Computed values

Within RPBE + Boltzmann transport, Pd2B in No. 58 (remark: the same calculation in r2SCAN missed its lab check) is found to have an electron-phonon resistivity at 295 K along [100] of 10.8 μΩ cm, a ρph along the b axis at 295 K of 8.06 μΩ cm, a phonon-limited electrical resistivity along c at 295 K of 23.6 μΩ cm and an average electrical resistivity over crystal directions at 295 K, phonon scattering only of 11.6 μΩ cm. A Ba dopant on a W site in 2H-tungsten(IV) selenide in No. 194 (under the most favourable growth conditions for the dopant, Δμ_Ba = -4.64 eV and Δμ_W = -1.56 eV relative to the elemental phases) was studied in r²SCAN+rVV10 with HSE06 band edges (remark: not converged with the cell's size; not checked against measurements), where its E_form at the VBM (q = 0) equals 7.82 eV. Within PBEsol ΔSCF on r²SCAN geometries, a C dopant on an O site complexed with a vacant O site in β-gallia in No. 12 (charge +2, on the O site with 4 Ga at 1.87 to 2.08 Å and the O site with 3 Ga at 1.84 to 1.94 Å, atom: Ga with 4 O at 1.88 to 2.19 Å and 1 C at 1.97 Å, 2.0 Å from the defect) (remark: such values missed their lab check, which had only other elements) is found to have a Ga 2p BE shift referenced to the same crystallographic site in the pristine host of 0.43 eV and a Ga 2p core-level binding energy shift relative to the average over Ga sites in the perfect crystal of 0.36 eV. an O vacancy with added 2 H near the interface of nitrided SiO2 on the polar faces of 4H-SiC (0.9 Å into the amorphous SiO2 from interface 1, the Si face, (0001), of 4H-SiC against nitrided SiO2) was studied in DFT-r2SCAN (remark: one site in one model; a metastable level in HSE06; the same calculation in HSE06 missed its lab check), where its ε(+2/+1) − E_VBM, 4H-SiC equals 1.10 eV. Ag on free-standing 1L h-BN with a V_B under +4% biaxial strain (tensile) was studied in HSE06+rVV10 on r²SCAN+rVV10 geometries (remark: the same calculation in r2SCAN+rVV10 missed its lab check), where its depth of the deepest binding site below the free-atom energy (positive if bound) equals 3.79 eV, its transition-state energy relative to the isolated atom, for passage through the sheet equals -2.63 eV, its energy at the global minimum site vs. adatom on the pristine sheet equals -3.60 eV and its energy relative to an adatom on the pristine sheet at the transition state for passing through equals -2.43 eV. Within a collision-limit estimate on CCSD(T)//PBE0-D3(BJ), the gas-phase reaction In(SiCl3)Cl2 → InCl2 + SiCl3 (remark: not checked against measurements) is found to have an upper limit of log10 k∞ (k∞ in s⁻¹) at 200 °C of -8.5, an upper limit of log10 k∞ (k∞ in s⁻¹) at 300 °C of -3.7 and an upper limit of log10 k∞ (k∞ in s⁻¹) at 400 °C of -0.3. Na2HgPb in Cmcm (r2SCAN structure, axes c < b < a) was studied in DFT-HSE06, where its product of bulk resistivity and electron mean free path for current along a, with constant mean free path equals 176 ×10⁻¹⁶ Ω m², its ρλ along the b axis at constant λ equals 45.8 ×10⁻¹⁶ Ω m², its ρλ along the c axis at constant λ equals 44.1 ×10⁻¹⁶ Ω m² and its resistivity-mean free path product ρλ in the constant-λ approximation (from the orientationally averaged conductivity) equals 59.8 ×10⁻¹⁶ Ω m². the reaction CH2CHOH* → CH2COH* + H* on Ir(111) was studied in rev-vdW-DF2 (remark: not checked against measurements), where its reaction energy at infinite separation of the adsorbed species equals -0.34 eV. Diffusion of interstitial C in titanium disilicide in No. 70 (a shortest and c longest, fastest direction ∥ [100], CH4 and H2 partial pressures of 1 bar each, dilute-solution approximation, neglecting compound formation) was studied in RPBE + harmonic transition-state theory on rescaled r²SCAN geometries and vibrations (remark: not checked against measurements), where its common logarithm of the permeability coefficient in atoms per metre per second at 100 °C equals -25.3, its common logarithm of the permeability coefficient in atoms per metre per second at 400 °C equals -1.7 and its common logarithm of the permeability coefficient in atoms per metre per second at 800 °C equals 9.5. Within DFT-r2SCAN, an In atom (bonded to 5 O; 3.28 Å from the defect) at interstitial H (charge -1; as a hydroxyl; nearest metals In at 2.6 Å, Ga at 2.6 Å, Ga at 3.1 Å, In at 3.3 Å and Ga at 3.4 Å) in amorphous InGaZnO4 of low density (5.53 g/cm³) (remark: not checked against measurements; a learned potential made the glass; metals trap two of the electrons, and in HSE06 such forms are almost never as stable as charge +1; without the cell's charged background, about 0.2 eV higher per unit of positive charge; with the core hole its sign may differ) is found to have an initial-state In 1s core-level shift (CLS) from the mean In binding energy in the defect-free film of -0.03 eV and an initial-state ΔBE(In 1s) vs. the same atom without the defect of 0.41 eV. Within DFT (LDA), rutile TiO2 codoped with 1 Dy_Ti and 1 Ta_Ti per 8 f.u. (lowest-energy configuration found, relaxed to zero stress, space group Cm, parent rutile axes with a ≤ b) (remark: the same calculation in r2SCAN+rVV10 missed its lab check; the cell is polar, so this may be a frozen ferroelectric's response; its symmetry isn't settled; undoped rutile TiO2 comes out much too soft) is found to have a polar soft-mode frequency ωSM along a of 6 1/cm, a frequency of the soft mode polarized along b of 6 1/cm, a soft-mode wavenumber along c of 91 1/cm, a relative weight of the soft mode in the phonon part of the permittivity (E ∥ a) of 0.12, a fraction of the b-axis ionic permittivity due to the soft mode of 0.12 and a relative contribution of the soft mode to the lattice dielectric constant along c of 0.39. Within ωB97M-V/SMD//B3LYP-D4 with no outer waters, [LaF(OH)(H2O)6]⁺ dissolved in water (distorted dodecahedral, singlet) is found to have an IAO charge on La of 1.71 e, an IAO charge on the F ligand of -0.70 e, a mean q_IAO per H₂O ligand of 0.10 e, a q_IAO(OH ligand) of -0.62 e and a charge of the most positive hydrogen atom in the intrinsic atomic orbital basis of 0.427 e.